We ran CCSD(T)//ωB97X-D3(BJ) on gaseous WO(NMe2) (name: (dimethylamido)oxotungsten) (remark: not checked against measurements; a ground state's spin is unsure) and found that its adiabatic ionization energy (AIE) is 7.09 eV, its adiabatic electron affinity (AEA) is 1.20 eV and its VDE of the anion is 1.25 eV.
We ran ωB97M-V//ωB97X-D3(BJ) on gaseous AlMe2(NHMe) (name: dimethyl(methylamido)aluminium) (remark: not checked against measurements) and found that its adiabatic ionization energy (AIE) is 8.20 eV.
When gaseous CHF2CF2 (name: 1,1,2,2-tetrafluoroethyl radical) is calculated with B2GP-PLYP-D3(BJ)//ωB97X-D3(BJ), the adiabatic ionization energy (AIE) is 8.93 eV and the adiabatic electron affinity (AEA) is 1.53 eV.
When gaseous CuCl(OH) (name: chloro(hydroxo)copper) is calculated with CCSD(T)//ωB97X-D3(BJ) (remark: not checked against measurements; a ground state's spin is unsure), the adiabatic ionization energy (AIE) is 11.10 eV.